Computed values

With rev-vdW-DF2, we obtain for the band of the symmetric Si-C stretch of CH3 bonded to Si (mixed with the symmetric Si-O stretch of O bonded to two Si; one mode per cell) at the reacting site before the step O-SiMe3* + HfCl4 → O-HfCl3* + SiMe3Cl (earlier: SiMe3(NMe2) binds at O-H and loses NMe2 as HNMe2) on (101)-oriented alpha-cristobalite SiO2 with 4.9 Q3 Si-OH surface sites per nm² (1.6 nm² cell) (remark: not checked against measurements; less sure, as it couples to atoms that were held) an infrared intensity per cell for polarization perpendicular to the surface of 4.5 km/mol.

With rev-vdW-DF2, we obtain for the band of the scissor of NH2 bonded to Si (one mode per cell) at the reacting site before the step N-H* + SiHCl3 → N-SiHCl2* + HCl on β-Si3N4(0001) functionalized with NH2 at 6.0/nm² and NH at 6.0/nm² (1.5 nm² cell) (remark: not checked against measurements) an infrared intensity per cell for polarization perpendicular to the surface of 28 km/mol.